Simulation summary

With r²SCAN, we obtain for MnCoSn4 [I422] a plasma frequency of 2.16 eV, a rms Fermi velocity of 3.81 ×10⁵ m/s, a resistivity times mean free path of 44.3 ×10⁻¹⁶ Ω m², a lowest plasma frequency of 1.77 eV, a highest plasma frequency of 2.33 eV and a resistivity times mean free path along best axis of 40.5 ×10⁻¹⁶ Ω m².
Calculations on ThLi2K2O4 [C2/m, #12] with r²SCAN yield a nearest neighbours (Li–O) of 1.91 Å, a nearest neighbours (Th–O) of 2.30 Å and a nearest neighbours (K–O) of 2.79 Å.
With r²SCAN, we obtain for CoY3C4 [P-1, #2] a plasma frequency of 2.89 eV, a rms Fermi velocity of 4.40 ×10⁵ m/s, a resistivity times mean free path of 27.3 ×10⁻¹⁶ Ω m², a lowest plasma frequency of 2.06 eV, a highest plasma frequency of 3.93 eV and a resistivity times mean free path along best axis of 16.1 ×10⁻¹⁶ Ω m².
Calculations on Zr2Li3NaS6 [C2/m, #12] with r²SCAN yield a hole mass (at 13° from [10−1]) of 0.93 m_e, a hole mass (along b) of 2.1 m_e and a hole mass (at 27° from [101]) of 5.7 m_e.
With r2SCAN + SOC, we obtain for TiCrB4 [Immm] a spin magnetisation of 0.43 T.
Calculations on Ba4YRu3O12 [Cm] with r²SCAN yield an electrons per atom (filled shells, Ba 5p) of 5.9, a band centre from the valence band top (filled shells, Ba 5p) of -12.33 eV, an electrons per atom (filled shells, Y 4d) of 1.3, a band centre from the valence band top (filled shells, Y 4d) of -3.97 eV, an electrons per atom (filled shells, Ru 4d) of 5.8 and a band centre from the valence band top (filled shells, Ru 4d) of -4.33 eV.
With r²SCAN, we obtain for PuPO4 [P21/c] an electron effective mass of 36.00 m_e.
With r²SCAN, we obtain for LiNpTiS4 [Imma] a states at Fermi level with spin-orbit coupling of 0.34 per eV per atom.